Calculated properties

W at the fcc Ir Σ5 (310)[001] symmetric tilt GB, substituting on the most compressed Ir site, one solute atom per 0.94 nm²
functional: DFT (r2SCAN)
remark: this method missed its lab check
E<sub>seg</sub> relative to a substitutional site in bulk Ir (negative if bound): -0.32 eV